compound, symmetry, system, functional, remark, result
rhombohedral LaAlO3, R-3c, "Sr on La's site next to Sr on La's site, charge 0", r²SCAN, "such values missed their lab check, which had only other elements", initial-state Al 2p core-level binding energy shift relative to the pristine crystal for an atom 2.8 Å from the defect center 0.21 eV
"CH₂CHCH* on Si-terminated RhSi(011) (MnP prototype, b < a < c) at a preadsorbed Si coverage of 10.1 nm⁻²", -, supercell area of 1.58 nm², r2SCAN+rVV10//rev-vdW-DF2, the same calculation in rev-vdW-DF2 missed its lab check on clean surfaces; the search may have missed a lower arrangement of the layer, "E_f (vs. CH₄(g), H₂(g)) 2.26 eV; change in E_ads with respect to the pristine surface (positive = less strongly bound) -0.54 eV"